Simulation summary

## NbV4Co [F-43m]
optPBE-vdW results
net moment: 0.27 μB/atom

## barium vanadium oxide Ba$_{5}$V$_{5}$O$_{14}$ [P-3m1, #164], +0.5% equibiaxial strain in (0001)
PBEsol results
net moment: 0.21 μB/atom

## intermetallic Co$_{3}$Ni [I4/mmm, #139]
PBEsol results
net moment: 1.38 μB/atom

## intermetallic Ag$_{5}$CoAl$_{4}$ [P4/mmm, #123]
optB88-vdW+SOC results
net moment: 0.12 μB/atom

## MnO2 [Pnnm], +1.5% biaxial strain in the (001) plane
SCAN results
net moment: 0.00 μB/atom

## manganese iridium rhodium selenide Mn$_{3}$IrRhSe$_{8}$ [Cm, #8], P = 1 GPa
PBEsol results
remark: not the ground state
net moment: 0.83 μB/atom

## Fe4Pt3Pd [Pmmm]
PBEsol results
net moment: 1.62 μB/atom

## Mo2Re2S3Te5 [P3m1]
r2SCAN+rVV10 results
net moment: 0.08 μB/atom